DFT results

We ran DFT (r2SCAN) on Zn2GaPN4 in I-4, tetragonal and found that its Vzz(Ga) is -2.45 ×10²¹ V/m², its asymmetry parameter of the electric field gradient at Ga is 0.00, its unsigned quadrupole coupling constant (QCC) of Ga is 10.1 MHz, its position of the highest-frequency peak in the gallium NQR spectrum is 5.06 MHz, its Vzz(P) is -0.21 ×10²¹ V/m² and its asymmetry parameter of the electric field gradient at P is 0.00. When CsK2TaPo4 in I-42m, tetragonal is calculated with r²SCAN+rVV10 shifted to the HSE06 gap, the theoretical absorption onset relative to the band gap is 0.05 eV, the energy at which direct absorption first reaches 10 per micrometre is 2.16 eV, the absorption coefficient at 589 nm from direct transitions is 8.9 per μm and the theoretical maximum power conversion efficiency of a 0.5 μm thick solar cell from direct absorption is 28.8 %. We ran r²SCAN+rVV10 on Cs3MnZr7Cl20 in R-3c and found that its unsigned quadrupole coupling constant (QCC) of Mn is 1.60 MHz and its position of the highest-frequency peak in the manganese NQR spectrum is 0.481 MHz. We ran DFT (r2SCAN) on PuPdPt2 in P4/mmm, tetragonal and found that its maximum ρλ over the transport axes is 40.5 ×10⁻¹⁶ Ω m².